Task: estimate the SevenNet-l3i5+D3(BJ) (machine-learned potential) result for ZrPtO4 in I41md.
Answer: energy of formation -1.83 eV per atom

Task: estimate the AM05 result for monoclinic Ca3FeCu2O6 in C2/m.
Answer: energy of formation -1.92 eV per atom

Task: estimate the AM05 result for BaLaI5 in C2/c.
Answer: energy of formation -1.87 eV per atom

Q: What does HSE06 give for monoclinic PbSn5S6 in C2/m?
A: The energy of formation is -0.38 eV per atom.

Q: What does LDA give for tetragonal BeZn3S4 in P-4m2 (remark: doubtful: it includes the strain energy of another functional's geometry)?
A: The energy of formation is -0.94 eV per atom.

Q: What does LAK give for NiPtH6 in R-3 (remark: doubtful: it includes the strain energy of another functional's geometry)?
A: The energy of formation is 0.05 eV per atom.

Q: What does r²SCAN+rVV10 give for trigonal MnNiPdO6 in P312?
A: The energy of formation is -1.11 eV per atom.

Task: estimate the LDA result for trigonal B3N2Sb in P3m1 (remark: doubtful: it includes the strain energy of another functional's geometry).
Answer: energy of formation -0.09 eV per atom

Q: What does WC give for SrLuCuSe2S in Cmc21 (remark: doubtful: it includes the strain energy of another functional's geometry)?
A: The energy of formation is -1.66 eV per atom.

Q: What does LAK give for Cu2CdPbS2Se2 in Fmm2 (remark: doubtful: it includes the strain energy of another functional's geometry)?
A: The energy of formation is -0.46 eV per atom.

Q: What does r2SCAN give for tetragonal Li2ZnGeTe4 in I-42m?
A: The energy of formation is -0.59 eV per atom.

Task: estimate the PET-OMat-S (machine-learned potential) result for tetragonal CaPdGa2Si in I4mm.
Answer: energy of formation -0.58 eV per atom

Task: estimate the rSCAN result for tetragonal Ra2MgF6 in I4/mmm (remark: doubtful: it includes the strain energy of another functional's geometry).
Answer: energy of formation -4.04 eV per atom

Task: estimate the SCAN result for tetragonal Zr4InGa in I422 (remark: doubtful: it includes the strain energy of another functional's geometry).
Answer: energy of formation -0.42 eV per atom

Task: estimate the BEEF-vdW result for tetragonal ZrMoGe2Sb2 in P4mm.
Answer: energy of formation -0.26 eV per atom

Q: What does r²SCAN+D3(BJ)-ATM give for hexagonal SrCdOTe in P6_3mc?
A: The energy of formation is -1.71 eV per atom.

Q: What does PBEsol give for Sn3Se4 in Pbam?
A: The energy of formation is -0.39 eV per atom.

Q: What does r2SCAN give for tetragonal ZrInSi2 in P4/mmm?
A: The energy of formation is -0.06 eV per atom.

Q: What does MACE-MPA-0 (machine-learned potential) give for MgHg4Se2Te3 in R3m?
A: The energy of formation is -0.33 eV per atom.

Q: What does HSE06 give for trigonal SrLaPd2As2 in P-3m1 (remark: doubtful: it includes the strain energy of another functional's geometry)?
A: The energy of formation is -1.33 eV per atom.

Task: estimate the PET-OMAD-S (machine-learned potential) result for monoclinic KGaSe2 in C2/c.
Answer: energy of formation -0.91 eV per atom

Task: estimate the r2SCAN result for TaCo2Al in P4/mmm.
Answer: energy of formation -0.30 eV per atom

Task: estimate the r²SCAN+rVV10 result for rhombohedral Mg4ZnS4Se in R3m.
Answer: energy of formation -1.52 eV per atom

Task: estimate the AM05 result for cubic MoCr2Al in Fm-3m.
Answer: energy of formation 0.00 eV per atom

Q: What does PBEsol give for tetragonal Zr2Pt2GaAs in I-42d?
A: The energy of formation is -1.01 eV per atom.

Task: estimate the LDA result for monoclinic In2Al3As4Sb in Cm.
Answer: energy of formation -0.32 eV per atom

Q: What does rev-vdW-DF2 give for cubic Nb3Pd in Pm-3n?
A: The energy of formation is -0.16 eV per atom.

Q: What does PBEsol give for Mg5CdTe2SSe3 in Pmm2?
A: The energy of formation is -0.99 eV per atom.

Task: estimate the vdW-DF-C09 result for Pt2Mo-type MoNi2.
Answer: energy of formation -0.11 eV per atom

Task: estimate the TPSS result for trigonal HfTaSi2C4 in P3m1 (remark: doubtful: it includes the strain energy of another functional's geometry).
Answer: energy of formation -0.12 eV per atom

Q: What does PET-OMAD-S (machine-learned potential) give for rhombohedral CdAl4P4Te in R3m?
A: The energy of formation is -0.45 eV per atom.

Q: What does r2SCAN give for Zr2SnPtS8 in P3m1 (remark: doubtful: it includes the strain energy of another functional's geometry)?
A: The energy of formation is -1.14 eV per atom.